Fe2Ag3Cu2Ga (Pmmm, orthorhombic) was studied in PET-OMat-S (machine-learned potential), where its volume equals 14.6 Å3/atom.